Crystal & Symmetry & System & Theory & Remark & Formation energy [eV] \\
\hline
orthorhombic PdAu3 & Pmm2 & neutral antisite palladium on the gold sublattice (PdAu) (site 2 of 3), supercell size: 32 atoms, chemical potential limit: Au-rich & DFT (PBEsol) & - & 0.15 \\
tetragonal Ni5Zn4In & P4/mmm & neutral antisite indium on the nickel sublattice (InNi) (site 3 of 3), pure-element reservoirs, 40-atom supercell & BEEF-vdW & doubtful: it includes the strain energy of another functional's geometry & 2.28 \\
orthorhombic VMo2NbO8 & Cmmm & neutral oxygen vacancy (Vac_O) (next to 1 Mo, 1 Nb and 1 V), pure-element reservoirs, 24-atom supercell & DFT (r2SCAN) & not the ground state & 5.61 \\
tetragonal MoNi9Ga2 & P4/mmm & neutral antisite molybdenum on the gallium sublattice (MoGa), pure-element reservoirs, 48-atom supercell & DFT (PBEsol) & - & 1.46 \\
Ti3In & Pm-3n & neutral In vacancy, 32-atom cell, Ti-rich & OFR2 & doubtful: it includes the strain energy of another functional's geometry & 3.13 \\
monoclinic PbSnO3 & C2/c & neutral antisite lead on the tin sublattice (PbSn) (site 1 of 2), pure-element reservoirs, 40-atom supercell & MACE-MPA-0 (machine-learned potential) & - & 2.46 \\
monoclinic Au8Cu4Bi & C2/m & neutral antisite bismuth on the gold sublattice (BiAu) (site 2 of 4), pure-element reservoirs, 26-atom supercell & r2SCAN+SOC & doubtful: it includes the strain energy of another functional's geometry & 0.55 \\
Sc2Ga8Al & P4/mmm & neutral Al vacancy, 44-atom cell, from the pure elements & DFT (r2SCAN) & doubtful & 0.11 \\
tetragonal Ti2Ir2In & P4/mbm & neutral titanium vacancy (VTi), pure-element reservoirs, 30-atom supercell & hybrid DFT (HSE06) & doubtful: it includes the strain energy of another functional's geometry & 4.35 \\
HfTi3Al2C2 & P3m1 & neutral Ti vacancy (site 1 of 3), 32-atom cell, from the pure elements & r2SCAN-L & doubtful: it includes the strain energy of another functional's geometry & 5.72 \\
trigonal BeCdSSe & P3m1 & neutral interstitial sulfur (S_i), pure-element reservoirs, 36-atom supercell & MS-PBEl & doubtful: it includes the strain energy of another functional's geometry & 0.28 \\
tetragonal CuCo2Te4 & I41/amd & neutral antisite copper on the cobalt sublattice (CuCo), pure-element reservoirs, 28-atom supercell & DFT (r2SCAN) & - & 0.87 \\
tetragonal GdCu2O4 & I41/a & neutral hydrogen at an interstitial site (H_i), pure-element reservoirs, 28-atom supercell & DFT (r2SCAN) & - & -0.11 \\
tetragonal BaMg2PtSi & I4mm & neutral platinum vacancy (VPt), pure-element reservoirs, 25-atom supercell & hybrid DFT (HSE06) & doubtful: it includes the strain energy of another functional's geometry & 2.38 \\
monoclinic Ba2VS4 & P21/m & neutral sulfur vacancy (Vac_S) (site 1 of 3), pure-element reservoirs, 28-atom supercell & hybrid DFT (HSE06) & doubtful: it includes the strain energy of another functional's geometry & 2.62 \\
tetragonal Nb2PtNi & P4/mmm & neutral antisite platinum on the niobium sublattice (PtNb), pure-element reservoirs, 32-atom supercell & MACE-MPA-0 (machine-learned potential) & - & -0.18 \\
cubic LiSr2RuO6 & Fm-3m & neutral antisite lithium on the ruthenium sublattice (LiRu), pure-element reservoirs, 40-atom supercell & optB88-vdW & doubtful: it includes the strain energy of another functional's geometry & 6.98 \\
CsGdMnSe3 & Cmcm & neutral Cs vacancy, 36-atom cell, from the pure elements & DFT (PBEsol) & not the ground state & 2.85 \\
cubic HfIrCu4 & F-43m & neutral hydrogen at an interstitial site (H_i), pure-element reservoirs, 24-atom supercell & DFT (r2SCAN) & - & 0.01 \\
MgV2O2F8 & - & neutral F vacancy (site 2 of 3) in a sheet, 26-atom cell, from the pure elements & DFT (r2SCAN) & - & 3.77 \\
triclinic Mg5Zn4Al4 & P-1 & neutral antisite zinc on the magnesium sublattice (ZnMg) (4-fold site), pure-element reservoirs, 26-atom supercell & optB88-vdW & doubtful: it includes the strain energy of another functional's geometry & -0.09 \\
tetragonal ordered InAs0.875Sb0.125 & I-42m & neutral antisite antimony on the arsenic sublattice (SbAs) (site 2 of 3), pure-element reservoirs, 32-atom supercell & MACE-MPA-0 (machine-learned potential) & - & 0.39 \\
tetragonal Sc6ZnIn & P4/mmm & neutral boron at an interstitial site (B_i), pure-element reservoirs, 32-atom supercell & DFT (r2SCAN) & doubtful: the cell, or its vacuum, may be too small for this result & -0.38 \\
Mg2RuSn & P63/mmc & neutral Sn-on-Mg antisite, 32-atom cell, from the pure elements & r2SCAN+rVV10 & - & -0.36 \\